| Compound | Space group | Theory | Result |
|---|---|---|---|
| Cr2Ni6Pt | C2/m, monoclinic | DFT-r2SCAN | total magnetic moment per atom 0.00 Bohr magnetons per atom |
| KLiSn2Cl6 | P1 | r²SCAN+rVV10 | E above hull 51 meV/atom; cohesion energy 3.32 eV atom⁻¹; crystallographic density Dx 2.88 g/cc; DFT+SOC formation energy -1.580 eV atom⁻¹ |